Simulation summary

Within r2SCAN, Au diffusing interstitially in molybdenum mononitride in Pnma, no. 62 (lattice constants b < c < a) is found to have a Bader charge on Au at the saddle point of -0.27 e, a transition-state gold magnetic moment of 0 Bohr magnetons, a defect relaxation volume in the saddle-point configuration of 29.2 Å^3, a shortest Au–N separation in the transition-state geometry of 1.95 angstrom and a shortest Au–Mo separation in the transition-state geometry of 2.35 angstrom.
Vacancy-assisted Au migration in rhodium aluminide in Pm-3m, no. 221 (replacing aluminum, with an aluminum-site vacancy as its partner) was studied in r2SCAN, where its Bader charge on Au at the saddle point equals -0.27 e, its transition-state gold magnetic moment equals 0 Bohr magnetons, its defect relaxation volume in the saddle-point configuration equals 8.0 Å^3 and its shortest Au–Rh separation in the transition-state geometry equals 2.46 angstrom.
Within r2SCAN, vacancy-assisted Au migration in molybdenum monophosphide in P-6m2, no. 187 (replacing phosphorus, with a phosphorus-site vacancy as its partner) is found to have a Bader charge of Au in the lowest-energy configuration of -0.82 e, a magnetic moment of the gold atom in the minimum-energy configuration of 0 Bohr magnetons, a defect relaxation volume in the ground state of 2.7 Å^3, a shortest Au-Mo distance in the lowest-energy state of 2.58 angstrom and a shortest Au-P distance in the lowest-energy state of 3.09 angstrom.
Au on Hf's site in amorphous Hf41Si11N48 (mean over sites) was studied in r2SCAN (remark: a learned potential made the glass), where its Bader charge of Au equals -0.39 e, its Bader region volume of the Au atom equals 22.9 Å^3, its magnetic moment on Au equals 0 Bohr magnetons and its shortest interatomic distance from Au equals 2.23 angstrom.
Within r2SCAN, Au dissolved interstitially in amorphous silicon nitride SiN:H with 20% H (charge state -1, ground-state site in each structural model, averaged over models) (remark: the glass is a bond-switching model) is found to have a Bader charge of Au of -0.30 e and a net spin moment of 0.0 Bohr magnetons.